First-principles data

We ran DFT-r2SCAN on Ge5S8Sn3 (Cm) (ordered, space group Cm, 12% unlike pairs) (remark: doubtful: it includes the strain energy of another functional's geometry) and found that its energy difference ΔE with respect to the Cm arrangement having 25% dissimilar-atom pairs is -2.685 meV per atom.